Simulation summary

Task: estimate the HSE06 result for NaSrAs (F-43m, No. 216).
Answer: calculated lowest direct bandgap 2.111 eV

Task: estimate the r2SCAN+SOC result for Hg2Zn3Se5 (Imm2, No. 44) (remark: doubtful: it includes the strain energy of another functional's geometry).
Answer: formation energy from the elements -0.61 eV atom⁻¹

Q: What does PET-MAD-S 1.6 (machine-learned potential) give for a Hf-for-Y substitution (HfY) (5-fold site) in Y5Co2Si (Fmmm, No. 69) (1-in-20 replacement)?
A: The substitutional energy is 0.28 eV.

Q: What does vdW-DF2 give for a Pd-for-Pt substitution (PdPt) (site 1 of 2) in Pt4Cu3 (R3, No. 146) (1-in-16 replacement) (remark: doubtful: it includes the strain energy of another functional's geometry)?
A: The substitutional energy is -0.02 eV.

Q: What does r2SCAN give for V3Ru2Fe2 (R-3m, No. 166) (remark: doubtful)?
A: The volume is 13.0 Å³ per atom.

Task: estimate the PET-OMAD-S (machine-learned potential) result for InGaPAs(010) surface (Pmm2, No. 25) (14.2 Å thick layer).
Answer: surface energy σ 0.65 J/m2

Q: What does HSE12 give for the neutral Pd vacancy (VPd) (11-fold site) in ScPd5S (P4/mmm, No. 123) (28-atom host supercell)?
A: The electronic density of states near the Fermi level (within about 0.4 eV) is 0.264 states/eV per atom.

Q: What does r2SCAN give for a Sc-for-Zr substitution (ScZr) (site 2 of 2) in Zr4Ti2NbN7 (R-3m, No. 166) (x_Sc = 25%)?
A: The electronic density of states near the Fermi level (within about 0.4 eV) is 0.351 states/eV per atom.

Q: What does PBEsol give for Au4GeSb3 (Pm-3m, No. 221)?
A: The electronic density of states near the Fermi level (within about 0.4 eV) is 0.454 states/eV per atom.

Task: estimate the LDA result for MgZrN2(110) surface (I41/amd, No. 141) (11.0 Å thick layer).
Answer: electron affinity (EA) 3.37 eV

Task: estimate the r2SCAN result for IrPTe(001) surface (P213, No. 198) (9.0 Å thick layer).
Answer: ionisation energy 5.00 eV

Q: What does HSE06 give for Si5Ge4Sn (Cm, No. 8)?
A: The calculated widest DOS gap near the Fermi level EF is 0.775 eV and the calculated ε(lowest unoccupied) − ε(highest occupied) is 0.775 eV.

Task: estimate the HSE06 result for a neutral Si vacancy (4-fold site) in Ca2Pt4GaSi3 (P-4m2) (40-atom cell).
Answer: electronic density of states near the Fermi level (within about 0.4 eV) 0.409 states/eV per atom

Q: What does r2SCAN+rVV10 give for the (110) surface of Mg4ZnGa (P4/mmm) (11.5 Å film)?
A: The E_vac − EF is 3.93 eV.

Task: estimate the PBEsol+DMFT result for the neutral Co vacancy (VCo) (site 2 of 3) in Co6AlGe (P4/mmm, No. 123) (32-atom host supercell).
Answer: largest long-lived d-shell local moment in the paramagnetic state 1.633 Bohr magnetons and largest instantaneous d-shell moment m_inst 1.874 Bohr magnetons

Q: What does r2SCAN-L give for Au substituting for Cu in Ti2CuAl3 (P3m1) (1 in 4)?
A: The electronic density of states near the Fermi level (within about 0.4 eV) is 0.690 states/eV per atom.

Task: estimate the HSE06 result for a neutral Te antisite on the Ga site (TeGa) (next to 3 Se and 1 Te) in Ga2Se2Te (Cc, No. 9) (40 atoms per supercell, pure elements as reference) (remark: doubtful: it includes the strain energy of another functional's geometry).
Answer: ΔEf 3.09 eV

When In2S3 (I41/amd) is measured, the band gap is 2.1 eV.
Q: What does HSE06 give for corundum-type indium sulfide?
A: The calculated widest DOS gap near the Fermi level EF is 1.426 eV and the calculated ε(lowest unoccupied) − ε(highest occupied) is 1.426 eV.

Q: What does r2SCAN give for Cr6RuPd (Pm-3)?
A: The electronic density of states near the Fermi level (within about 0.4 eV) is 1.241 states/eV per atom.

Q: What does r2SCAN+D3(BJ) give for a P-for-Se substitution (PSe) (next to 6 Bi) in Bi5SbSe2Te7 (P1, No. 1) (1-in-4 replacement)?
A: The calculated widest DOS gap near the Fermi level EF is 0.526 eV and the calculated ε(lowest unoccupied) − ε(highest occupied) is 0.000 eV.

Q: What does PBEsol give for the neutral Ir vacancy (VIr) in W2IrRh (I4/mmm, No. 139) (32 atoms per supercell, pure elements as reference)?
A: The ΔEf is 4.17 eV.

Task: estimate the r2SCAN result for a neutral Sb antisite on the Sn site (SbSn) in CaSn2Sb (P4/mmm, No. 123) (32-atom host supercell).
Answer: average outward displacement of the defect's nearest neighbors 0.020 Å and largest displacement magnitude among host-lattice atoms 0.140 Å

Task: estimate the HSE06 result for the neutral Mg vacancy (VMg) in MgPtAl (Pnma, No. 62) (24-atom host supercell).
Answer: electronic density of states near the Fermi level (within about 0.4 eV) 0.308 states/eV per atom

Task: estimate the r2SCAN result for a neutral Co vacancy (next to 12 Co) in MnCo7 (Fm-3m) (32-atom cell).
Answer: electronic density of states near the Fermi level (within about 0.4 eV) 0.761 states/eV per atom, spin polarization P close to the Fermi level -59.51 %, net spin magnetisation per cell 61.92 Bohr magnetons and maximum local spin moment 3.382 Bohr magnetons